Calculated properties

Formula & Space group & System & Functional & Remark & Result \\
\hline
trigonal YScN2 & P3m1, #156 & - & PBE & - & cell volume per atom 13 Å³ per atom \\
Mo2SSe2Te & P3m1 & at 8 GPa & PBEsol & doubtful: the gap is so narrow that the bands may be crossed or inverted & calculated minimum direct band gap 1.038 eV \\
tetragonal ordered Hf0.75Zr0.25O2 & P-42m, #111 & biaxial ε∥ = -3.6%, (001) plane & r2SCAN & - & total energy per atom referenced to zero strain 59.44 meV per atom; ⟨σ∥⟩ (tension positive) -24.70 GPa \\
RuCo2NiSi8 & C2/m & - & MACE-MPA-0 (machine-learned potential) & - & cell volume per atom 14 Å³ per atom \\